Calculated properties

* V_O–S complex near the a-Al2O3/a-InGaZnO4 interface, 0.2 Å into the a-InGaZnO4 from interface 1: HSE06 (remark: one site in one model; shallow levels aren't counted; includes a wider rearrangement of the stack) stable charge with the Fermi level at the VBM of amorphous InGaZnO4 4 e, stable charge with the Fermi level at the CBM of amorphous InGaZnO4 0.00 e
* thermal ALD of CoSi with dicarbonyl(cyclopentadienyl)cobalt(I) dosed before Si2H6 on the (100) face of CoSi terminated by both cobalt and silicon, doses: 10 Pa for 2 s then 100 Pa for 10 s, with 5 s purges: a mean-field microkinetic model on optB88-vdW//rev-vdW-DF2 (worse than guessing on published processes) (remark: this model missed its lab check; growth from the precursor alone may be false; the model has no sink for the precursor's carbon, so any that stays limits growth; no growth of CoSi, with solid C favoured; that may be false, as this functional puts deposition too far uphill) net Co growth per cycle (300 °C) 0.00 atoms/nm², net Si growth per cycle (300 °C) 0.00 atoms/nm²
* ScZn12 (I4/mmm), r2SCAN structure: r²SCAN + Boltzmann transport with a constant mean free path (remark: not checked against measurements) transverse orbital magnetoresistance Δρ/ρ (averaged over three axes, with field times mean free path at 100 T nm) 3.0 %, transverse orbital magnetoresistance Δρ/ρ (averaged over three axes, with field times mean free path at 1000 T nm) 73 %, longitudinal orbital magnetoresistance Δρ/ρ (averaged over three axes, with field times mean free path at 100 T nm) 1.9 %, longitudinal orbital magnetoresistance Δρ/ρ (averaged over three axes, with field times mean free path at 1000 T nm) 32 %
* La-doped wurtzite Al0.67Sc0.33N with La on 16.7% of cation sites, (0001) film, -3% biaxial strain, Al24Sc16La8N48 SQS cell, homogeneous polarization switching via the h-BN-like structure: r²SCAN+rVV10 volume per cation site (at the transition state) 24.86 Å³, c/a ratio (at the transition state) 1.577, calculated band gap (at the transition state) 2.2 eV
* gaseous Mo(OH)2F2: ωB97X-D3(BJ) dipole moment 1.27 D
* (2×2)-O/Ru(0001) (0.25 ML, hcp hollow), Br atom (bonded to H, and to Ru of the surface; donating an H bond to O) of intact adsorbed HBr, θ = 0.99 nm⁻²: r²SCAN ΔSCF on r²SCAN+rVV10 geometries (remark: not checked against measurements; at best metastable, as a reacted form is lower) core-level Br 3d5/2 binding-energy shift (relative to Br bonded to H in gaseous HBr, after adding the adsorbate-free surface's work function) -1.63 eV, initial-state part of the Br 3d5/2 shift (relative to Br bonded to H in gaseous HBr, after adding the adsorbate-free surface's work function) 1.58 eV, final-state (screening) part of the Br 3d5/2 shift (relative to Br bonded to H in gaseous HBr, after adding the adsorbate-free surface's work function) -3.21 eV
* cleavage of the Y–O bond of Y(OH)2(H2O)–OSi(OH)3, a molecular model of yttrium silicate, by HF together with H3O⁺ in water, 3 more waters included explicitly, 1 mol dm⁻³ etchant with its components already associated, metal first takes up the new ligand: ωB97M-V/SMD//B3LYP-D4 (remark: this method missed its lab check; the change with temperature is unreliable; the metal has fewer neighbors than in many solids, so may react far more easily than its film; the metal may hold too few waters; ωB97M-V's barriers on metals are below measured ones; forms with a further bridge, which can be much lower, were left out) Gibbs energy barrier at 80 °C (largest rise from the reactants or any minimum reached first) 53.5 kJ/mol, log10 of the Eyring rate per bond in s⁻¹ (80 °C, 1 mol/L of preassociated etchant) 5.0
* aqueous [In(SO3)(H2O)5]⁺, pentagonal bipyramidal, singlet, ligand bound by 2 O; ligand, in any protonation state: sulfite: ωB97M-V/SMD//B3LYP-D4 with no outer waters lowest Wiberg bond order from In to the ligand's O 0.37, highest Wiberg bond order from In to the ligand's O 0.38, lowest Wiberg bond order from In to water 0.26, highest Wiberg bond order from In to water 0.30
* amorphous RuO2 film on Ru(0001) bearing 3.8 OH/nm² (model of the native oxide on Ru), full inhibitor layer of aniline (bound by aniline + OH* → C6H6N* + H2O), 1.57 nm² surface unit cell, packing density 3.8 molecules/nm²: r²SCAN+rVV10 (remark: one patch of a glass that a learned potential made; sensitive to the site) mean length of the N-Ru bonds to the surface 2.09 Å, mean Bader charge of a molecule's largest adsorbed fragment -0.21 e, change in the cell's dipole moment from the uninhibited surface (positive if its positive end points outward) 1.30 e Å
* amorphous InGaZnO4 (a-InGaZnO4), Zn atom (bonded to 4 O at 1.88 to 2.12 Å), quenched sample no. 7, free of defects: r²SCAN with semicore states (remark: such values missed their lab check; a learned potential made the glass) quadrupole coupling C_Q of ⁶⁷Zn 31.3 MHz
* ruthenium aluminide (Pm-3m), silver diffusing by the vacancy mechanism, Al-site substitutional–vacancy pair, vacancy also on the Al site: RPBE on r²SCAN geometries (remark: not checked against measurements; a structure wasn't relaxed in its final electronic state; a lower, disordered structure isn't counted; an upper bound; activation energies built on it missed their lab check) migration barrier (in all three dimensions) 3.14 eV, top of the highest hop in which the guest moves (above the lowest guest-vacancy pair) 0.73 eV
* bare Rh(111), surface Rh atom (bonded to H and 9 Rh; level with the adsorbate-free surface's top heavy atom; one of 2 alike) beside reacted SiH2I2 (split into SiH (on Rh), H (on Rh) and 2 × I (on Rh)), coverage 1.01 per nm²: r²SCAN on r²SCAN+rVV10 geometries (remark: other products may be lower) Bader charge of Rh (ground state) 0.01 e, Bader charge of Rh (with the core hole, counting its charge) -0.11 e, range of the initial-state Rh 3d5/2 shifts over the like atoms (highest less lowest) 0.11 eV
* gas-phase dissociative electron attachment e⁻ + n-C6H14 → CH3CHCH2CH2CH2CH3⁻ + H, parent molecule: hexane: r²SCAN-D4//ωB97X-D3(BJ) (remark: not checked against measurements) thermochemical threshold energy at 0 K 4.18 eV
* amorphous In-Ga-Zn oxide (In:Ga:Zn = 2:1:1), In atom (neighbours O at 2.05, 2.07, 2.15, 2.21 and 2.33 Å; nearest metal In at 3.16 Å; 2.75 Å from the defect) at interstitial H (charge +1; as a hydroxyl; nearest metals Ga at 2.5 Å, Zn at 2.6 Å, In at 2.7 Å, Zn at 2.8 Å and In at 3.0 Å): r²SCAN (remark: not checked against measurements; a learned potential made the glass; includes a lasting rearrangement of the glass; without the cell's charged background, about 0.2 eV higher per unit of positive charge; with the core hole its sign may differ) initial-state In 1s binding-energy shift (relative to its element's mean in the defect-free film) 0.34 eV, initial-state In 1s binding-energy shift (relative to the same atom without the defect) 0.43 eV
* gas-phase reaction SnH3(OiPr) → SnH3(OH) + propene: transition-state theory on r²SCAN-D4//PBE0-D3(BJ) (remark: not checked against measurements) log10 of the high-pressure rate constant in s⁻¹ (200 °C) -11.9, log10 of the high-pressure rate constant in s⁻¹ (300 °C) -7.4, log10 of the high-pressure rate constant in s⁻¹ (400 °C) -4.3
* α-cristobalite SiO2(101) with 2.4 OSiMe3 and 2.4 OH per nm², reaction O-H* + SiMe3(NMe2) → O-SiMe3* + HNMe2 (first ligand exchange), 1.63 nm² cell: ωB97M-V//r²SCAN+rVV10 (remark: not checked against measurements) adsorption energy before reaction (negative if bound) -0.59 eV, reaction energy (from the separated reactants to the separated products) -0.90 eV, reaction energy (from the separated reactants to the adsorbed products, before desorption) -1.20 eV, desorption energy of the gaseous product 0.30 eV